LaGa2 (P6/mmm), -1% uniaxial strain along [1-100]; HSE06 (remark: without LO-TO splitting); maximum zone-center phonon frequency (no LO-TO splitting): 255 cm⁻¹
TiVSi (P4/nmm, no. 129); PBEsol (remark: without LO-TO splitting); maximum zone-center phonon frequency (no LO-TO splitting): 414 cm⁻¹
Sc3Ni2Al (P4/mmm); PBEsol (remark: without LO-TO splitting); maximum zone-center phonon frequency (no LO-TO splitting): 302 cm⁻¹
Bi2YS4I (C2/m, no. 12); PET-MAD-S 1.6 (machine-learned potential) (remark: doubtful: it relaxed to a cell whose proportions differ from the given one's by over 8%; without LO-TO splitting); maximum zone-center phonon frequency (no LO-TO splitting): 285 cm⁻¹
alpha-manganese sulfate, under biaxial strain of -1.2% in the (001) plane; PET-OMat-S (machine-learned potential) (remark: without LO-TO splitting); maximum zone-center phonon frequency (no LO-TO splitting): 1170 cm⁻¹
NiMgAs (F-43m, no. 216); PBEsol (remark: without LO-TO splitting); maximum zone-center phonon frequency (no LO-TO splitting): 290 cm⁻¹
LiICl2 (P63/mmc, no. 194); SOGGA11 (remark: without LO-TO splitting); maximum zone-center phonon frequency (no LO-TO splitting): 545 cm⁻¹
SmLuSi (I4/mmm, no. 139); SevenNet-l3i5 (machine-learned potential) (remark: without LO-TO splitting); maximum zone-center phonon frequency (no LO-TO splitting): 227 cm⁻¹
ZrTaNbSb (I4/mmm, no. 139); SevenNet-l3i5 (machine-learned potential) (remark: without LO-TO splitting); maximum zone-center phonon frequency (no LO-TO splitting): 175 cm⁻¹
PAs3Te6 (P21/m, no. 11); PET-MAD-S 1.6 (machine-learned potential) (remark: without LO-TO splitting); maximum zone-center phonon frequency (no LO-TO splitting): 298 cm⁻¹
Sc6MoO12 (R-3, no. 148); PET-OMAD-S (machine-learned potential) (remark: without LO-TO splitting); maximum zone-center phonon frequency (no LO-TO splitting): 798 cm⁻¹
Pb3MgS4 (Cmmm, no. 65); MACE-MPA-0 (machine-learned potential) (remark: without LO-TO splitting); maximum zone-center phonon frequency (no LO-TO splitting): 255 cm⁻¹
Ag9Zn (Pmmm); PBEsol (remark: without LO-TO splitting); maximum zone-center phonon frequency (no LO-TO splitting): 178 cm⁻¹
CaLa2CoO6 (R-3, no. 148); r²SCAN (remark: without LO-TO splitting); maximum zone-center phonon frequency (no LO-TO splitting): 678 cm⁻¹
Ti3Ga3Al2 (Pmmm); HSE06 (remark: without LO-TO splitting); maximum zone-center phonon frequency (no LO-TO splitting): 333 cm⁻¹
Mg2CuHg3O6 (C2/m, no. 12); PBEsol (remark: without LO-TO splitting); maximum zone-center phonon frequency (no LO-TO splitting): 632 cm⁻¹
Ca2MgO3 (P-3m1, no. 164); rigid-ion Morse (force field) (remark: without LO-TO splitting); maximum zone-center phonon frequency (no LO-TO splitting): 626 cm⁻¹
SrVFeP2 (I-4m2, no. 119); PET-OMat-S (machine-learned potential) (remark: without LO-TO splitting); maximum zone-center phonon frequency (no LO-TO splitting): 395 cm⁻¹
Zn2SSe (R3m); PBEsol (remark: without LO-TO splitting); maximum zone-center phonon frequency (no LO-TO splitting): 301 cm⁻¹
Al7AsSb6 (I-4m2, no. 119); MACE-MPA-0 (machine-learned potential) (remark: without LO-TO splitting); maximum zone-center phonon frequency (no LO-TO splitting): 296 cm⁻¹
NbRuCoIr (F-43m); PET-OMat-S (machine-learned potential) (remark: without LO-TO splitting); maximum zone-center phonon frequency (no LO-TO splitting): 135 cm⁻¹
C10H8I2N2Pt (C2/c, no. 15), at 2 gigapascals; r²SCAN+D3(BJ) (remark: without LO-TO splitting); maximum zone-center phonon frequency (no LO-TO splitting): 3216 cm⁻¹
C2H4O2SSe (Pc, no. 7), at 6 gigapascals; PET-OMat-S+D3(BJ) (machine-learned potential) (remark: without LO-TO splitting); maximum zone-center phonon frequency (no LO-TO splitting): 3177 cm⁻¹
UHg2 (P6/mmm); PET-OMat-S (machine-learned potential) (remark: without LO-TO splitting); maximum zone-center phonon frequency (no LO-TO splitting): 112 cm⁻¹